Computed values

Si in P6₃/mmc, No. 194, hexagonal-diamond structure, in shear on (10-10) along [-12-10], other stresses relaxed / r2SCAN meta-GGA / lowest phonon frequency (over a small supercell's wavevectors without the translations, negative if imaginary, at 21% shear strain) 2.58 THz
Mg substituting for Ti at the 180° domain wall on (100) in tetragonal BaTiO₃, coherently strained on SrTiO₃, defect in the -2 charge state at (0.5, 0.5, 0.5) of the non-polar reference cell, areal defect density on the wall 1/65 Å⁻², flat-wall migration / r2SCAN on r2SCAN+rVV10 geometries (remark: not checked against measurements; the defect partly reverses its neighbours; uncorrected for its images' field, which can attract the wall) / barrier for the wall to step through the defect (easier direction) 0.128 eV / barrier for the wall to step through the defect (harder direction) 0.128 eV / highest overall climb for the wall to pass the defect (easier direction) 0.370 eV / highest overall climb for the wall to pass the defect (harder direction) 0.370 eV
gaseous Si(OMe)3(Me-amd), name: (N,N'-dimethylacetamidinato)trimethoxysilane / r2SCAN-D4//ωB97X-D3(BJ) (remark: not checked against measurements; the ion is at best metastable; a dipole-bound anion wouldn't show in this basis) / adiabatic electron affinity -0.38 eV
a-InZnO (In:Zn = 5:1), In atom (neighbours O at 2.10, 2.11, 2.20 and 2.21 Å; H at 1.83 Å; nearest metal Zn at 3.18 Å; 1.83 Å from the defect) at two interstitial H from a split H2 (charge 0; as one H on metal and a hydroxyl; the metals nearest to either H are In at 1.8 Å, Zn at 2.3 Å, Zn at 2.4 Å, In at 2.8 Å and In at 2.8 Å) / LAK on r2SCAN geometries (remark: such values missed their lab check, which had only other elements; a learned potential made the glass) / quadrupole coupling C_Q of ¹¹⁵In -266 MHz / field-gradient asymmetry η 0.19
bare monoclinic ZrO2(-111), intact adsorbed CO2, coverage 0.75 per nm² / r2SCAN on r2SCAN+rVV10 geometries / shift of the vacuum level by the adsorbate (relative to the adsorbate-free surface) 0.38 eV
zinc blende BP in F4̄3m, No. 216, Pd interstitial (Pdᵢ) / DD-RSH-CAM / distance from the Pd atom to its nearest neighbour, B (charge +1) 1.99 Å / distance from the Pd atom to its nearest neighbour, B (charge 0) 2.05 Å
HfB₂ in P6/mmm, No. 191, F interstitial (Fᵢ), most stable position, F coordination: 3 Hf + 8 B, F source: F₂(g) / r2SCAN+rVV10 on rescaled r2SCAN geometries (remark: not checked against measurements) / solution energy (without zero-point energy) 3.00 eV / solution energy (with zero-point energy from r2SCAN) 3.07 eV
polar orthorhombic HfO₂ in Pca2₁, No. 29, vacancy-Al pair (VO–AlHf), charge 0, spin 1/2, on the O site with 4 Hf at a mean 2.18 Å, about C1 symmetry, nucleus: Al with 6 O at 1.91 to 2.12 Å, part of the defect, 3.77 Å from the atom with the most spin / PBEsol on HSE06 geometries (remark: the electron may be partly the host's own) / quadrupole coupling eQVzz/h of ²⁷Al -3.41 MHz / net spin on the atom (in its Voronoi cell) 0.003 electrons